| formula | symmetry | method | remark | mixing enthalpy with respect to Fm-3m YS and Fm-3m ScS [meV/atom] |
|---|---|---|---|---|
| YScS2 | P4/mmm | r2SCAN meta-GGA | doubtful: it includes the strain energy of another functional's geometry | 39.19 |